Al8 W3 (C2/m); PET-MAD-S 1.6 (machine-learned potential); bulk elastic modulus: 150 GPa
TaRh6Pt5 (Cmmm), Au substituting for Pt (site 2 of 3), 1 in 15; r2SCAN meta-GGA; density of states within about 0.4 eV of the Fermi energy: 1.085 states/eV per atom
(10-10)-oriented Ga1 Mg1 Sc1 surface (P63/mmc), thickness t = 12.3 Å; r2SCAN meta-GGA (remark: doubtful); density of states within about 0.2 eV of the Fermi energy: 0.785 states/eV per atom
C1 Cr1 N1 Zr1 (R3m), Vac(Zr)^0 center, relative to the pure elements, supercell of 28 atoms; DFT (PBEsol) (remark: not the ground state); formation energy: 5.0 eV
(001)-oriented Nb1 Sn1 Ti2 surface (Cmcm), thickness t = 7.1 Å; DFT (PBEsol); γ_surf: 1.9 J m-2
Be2 Pb1 Sb4 Sn1 (I-4); DFT (PBEsol); enthalpy of formation: 0.1 eV/atom
3R-LaCuO2, Cd(Cu) center, x_Cd = 12.5%; HSE12; calculated width of the largest electronic gap close to E_F: 2.261 eV; calculated energy gap between occupied and unoccupied states: 0.948 eV; total spin moment m_s of the cell: 1 Bohr magnetons; largest atomic spin magnetic moment: 0.152 Bohr magnetons
Cd1 Ga7 Mg1 (Imm2); DFT (PBEsol); bulk elastic modulus: 58 GPa
Au1 Co4 Sc1 (F-43m); r2SCAN meta-GGA; density of states within about 0.4 eV of the Fermi energy: 0.974 states/eV per atom; spin polarization near the Fermi level: -64.80 %; largest atomic spin magnetic moment: 1.791 Bohr magnetons
Pd2 Sc1 Y1 (P4/mmm); DFT (PBEsol); density of states within about 0.2 eV of the Fermi energy: 0.662 states/eV per atom; average Fermi velocity: 5.647 10⁵ m/s
(11-20)-oriented Al1 C1 Nb1 Zr1 surface (P-6m2), thickness t = 4.8 Å; r2SCAN meta-GGA; E_vac − E_F: 3.5 eV
Cl4 Lu3 O4 Yb1 (Pm); r²SCAN+D3(BJ) (remark: 4f levels left out); calculated band gap: 5.0 eV
S3 Sc2 Y1 (P-3m1); SevenNet-0 (machine-learned potential); enthalpy of formation: -1.9 eV/atom
(110)-oriented Cr1 Ru5 Si4 surface (P4/mmm), thickness t = 8.2 Å; r2SCAN meta-GGA (remark: not the ground state); γ_surf: 2.0 J m-2
Be1 Hg2 Te3 (Cmc21); r²SCAN+rVV10 (remark: doubtful: it includes the strain energy of another functional's geometry); enthalpy of formation: -0.2 eV/atom
Ca2 O3 Zn1 (Immm); r2SCAN meta-GGA; mean atomic volume: 12 A^3/atom
Al1 Mo1 V4 (P4/mmm), Zn(Al) center, 1/4 substitution; rMS-RPBEl; density of states within about 0.4 eV of the Fermi energy: 0.941 states/eV per atom
Cd1 Hg2 Mg1 S4 (I-42m); r2SCAN meta-GGA; Hill shear modulus: 16.28 GPa; E_Hill: 44.74 GPa; elastic stiffness coefficient c11: 71.76 GPa; elastic stiffness coefficient c12: 53.67 GPa; elastic stiffness coefficient c13: 52.95 GPa; elastic stiffness coefficient c33: 69.09 GPa
C3 Ta2 Ti1 V3 (P3m1), Mn(V) center (site 1 of 3), 1/12 substitution; r2SCAN meta-GGA; substitution energy: 0.7 eV
phi-AgIn2 (I4/mcm), Ca substituting for In, 1 in 16; r2SCAN meta-GGA; substitution energy: -1.3 eV
GeTe2 (germanium ditelluride) (C2/c), (001) face, thickness t = 17.2 Å; HSE12s (remark: doubtful: this k-mesh is coarse for a metal); electron affinity χ: 4.8 eV
CoPdNi2Si4 (Pm); mBEEF; density of states within about 0.4 eV of the Fermi energy: 0.260 states/eV per atom
TaVB4 (P6/mmm), (11-20) surface, 9.1 Å film; r²SCAN+D3(BJ)-ATM+SOC; E_vac − E_F: 4.9 eV
Ca2 Mg9 Sr1 (R-3m), Vac(Mg)^0 center (site 3 of 3), supercell size: 48 atoms; SG4; density of states within about 0.4 eV of the Fermi energy: 0.632 states/eV per atom